- cubic Ge (Fd-3m), sodium interstitial at the 30° Shockley partial, Burgers vector 1/6⟨112⟩, line along ⟨110⟩, glide plane (111), core structure: glide set, with its core atoms paired along the line, one defect per 16.1 Å of line: HSE06 on r2SCAN geometries (remark: the same calculation in r2SCAN missed its lab check in Si; an electronic state is unsure) binding energy to the dislocation (positive if they attract, Fermi level 0.11 eV above the valence band) 1.34 eV, binding energy to the dislocation (positive if they attract, Fermi level 0.61 eV above the valence band) 1.34 eV
- hexagonal SiC (P6_3mc), substitutional Sc on the Si site at the C core of the basal 30° Shockley partial dislocation, 4H polytype, Burgers vector 1/3⟨1-100⟩, line along ⟨11-20⟩, glide plane (0001), core structure: glide set, with its core atoms paired along the line, one defect per 12.3 Å of line: r2SCAN (remark: this method missed its lab check in Si) binding energy to the dislocation (positive if they attract, charge -1) 0.96 eV, binding energy to the dislocation (positive if they attract, charge 0) 1.54 eV
- cubic GaAs (F-43m), Si substituting for Ga at the Ga-core Lomer edge dislocation, Burgers vector 1/2⟨110⟩, line along ⟨110⟩, glide plane (001), core structure: 5/7 ring, one defect per 16.0 Å of line: dielectric-dependent r2SCAN hybrid on r2SCAN geometries (remark: the same calculation in r2SCAN missed its lab check in Si; includes the potential of a charged line, which depends on the cell; the crystal between the cell's cores is strongly sheared) binding energy to the dislocation (positive if they attract, charge +1) 1.05 eV
- cubic Si (Fd-3m), perfect 60° dislocation with an interstitial Ag at its core,, Burgers vector 1/2⟨110⟩, line along ⟨110⟩, glide plane (111), core structure: glide set, with a 5/7 ring and its core atoms paired along the line, one defect per 15.4 Å of line: HSE06 on r2SCAN geometries (remark: the same calculation in r2SCAN missed its lab check) binding energy to the dislocation (positive if they attract, charge +1) 1.43 eV